Zr2CoZn (space group P4/mmm, no. 123) | DFT-LDA (remark: not the ground state; doubtful) | density of states within about 0.2 eV of the Fermi level 0.811 states/eV per atom | mean Fermi velocity 3.009 10⁵ m/s
Ni3AuInBi (space group P-6m2, no. 187), on the lattice of Ni3CuInBi | DFT-LDA | density of states within about 0.2 eV of the Fermi level 0.459 states/eV per atom
Sc4Al2O (space group I4/mmm, no. 139) | DFT (PBEsol) (remark: doubtful: the average over energy may be far from the value at the Fermi level itself, and can even change the other way) | density of states within about 0.2 eV of the Fermi level 0.537 states/eV per atom
Cr2GaC MAX phase | DFT-LDA | density of states within about 0.2 eV of the Fermi level 0.855 states/eV per atom
Pt3AgZn2 (space group P4/mmm, no. 123) | DFT-LDA | density of states within about 0.2 eV of the Fermi level 0.282 states/eV per atom
MoCu5 (space group P-62m, no. 189) | TM | density of states within about 0.2 eV of the Fermi level 0.507 states/eV per atom
Ir3Co (space group I4/mmm, no. 139), +2% uniaxial strain along [001] | WC | density of states within about 0.2 eV of the Fermi level 1.204 states/eV per atom | mean Fermi velocity 4.335 10⁵ m/s | spin polarisation near the Fermi level -0.26 % | largest spin moment on one atom 0.937 μB
Ti6PtIn (space group Pm-3, no. 200), at 1.5 GPa | AM05 | density of states within about 0.2 eV of the Fermi level 1.209 states/eV per atom
Pt2In (space group I4/mmm), at 15 GPa | r2SCAN+SOC | density of states within about 0.2 eV of the Fermi level 0.374 states/eV per atom | mean Fermi velocity 7.620 10⁵ m/s | enthalpy relative to the P63/mmc structure 49.81 meV/atom
Co4Ni3Pd (space group P-6m2, no. 187) | OFR2 | density of states within about 0.2 eV of the Fermi level 0.981 states/eV per atom | spin polarisation near the Fermi level -69.03 % | largest spin moment on one atom 1.776 μB
CrMo7 (space group P4/mmm, no. 123) | DFT (PBEsol) | density of states within about 0.2 eV of the Fermi level 0.623 states/eV per atom
Ta2CoNiSi2 (space group R-3m) | hybrid DFT (HSE06) | density of states within about 0.2 eV of the Fermi level 0.455 states/eV per atom